Calculated properties

1. WMoSiGe₃ (space group #38), neutral W-on-Mo antisite (W_Mo), pure-element reservoirs, 36-atom supercell: r2SCAN energy of formation 0.6 eV
2. ZrRuAl (space group #157), neutral Zr-site vacancy (V_Zr), pure-element reservoirs, 27-atom supercell: LDA (remark: doubtful: it includes the strain energy of another functional's geometry) energy of formation 4.1 eV
3. TaW₄Mo₃ (space group #47), neutral W-site vacancy (V_W) (next to 4 Mo and 4 Ta), pure-element reservoirs, 32-atom supercell: SOGGA (remark: doubtful: it includes the strain energy of another functional's geometry) energy of formation 3.8 eV
4. scandium thiophosphate, neutral S-site vacancy (V_S) (site 4 of 4) in a sheet, pure-element reservoirs, 36-atom supercell: PBEsol energy of formation 1.4 eV
5. Y₆GeP₂Se₃ (space group #2), neutral P-on-Se antisite (P_Se) (site 2 of 2), pure-element reservoirs, 36-atom supercell: r2SCAN energy of formation 0.5 eV
6. Ag9Al2Sn (space group P4/mmm), neutral C interstitial, 24-atom cell, from the pure elements: PET-OMAD-S (machine-learned potential) energy of formation 2.9 eV
7. Sc2ZrPd3 (space group P4/mmm), neutral Zr vacancy, 24-atom cell, from the pure elements: r²SCAN+D3(BJ) (remark: doubtful: it includes the strain energy of another functional's geometry) energy of formation 2.1 eV
8. BaPt2P2 (space group I4/mmm), neutral P-on-Pt antisite, 25-atom cell, from the pure elements: LDA (remark: doubtful: it includes the strain energy of another functional's geometry) energy of formation 0.2 eV
9. Sc₆CoAg₂ (space group #38), neutral Ag-site vacancy (V_Ag), pure-element reservoirs, 27-atom supercell: r²SCAN+rVV10 energy of formation 1.3 eV
10. CdIn₂SiAs₄ (space group #121), neutral As-site vacancy (V_As), pure-element reservoirs, 32-atom supercell: PBEsol energy of formation 2.4 eV
11. ordered Sn₀.₁₈₇₅Ge₀.₄₃₇₅Si₀.₃₇₅ (space group #8), neutral Si-on-Ge antisite (Si_Ge) (site 1 of 7), pure-element reservoirs, 48-atom supercell: r²SCAN+SOC (remark: doubtful: it includes the strain energy of another functional's geometry) energy of formation 0.1 eV
12. Zr₄CoGa (space group #124), neutral Zr-on-Ga antisite (Zr_Ga), pure-element reservoirs, 24-atom supercell: r2SCAN energy of formation 2.0 eV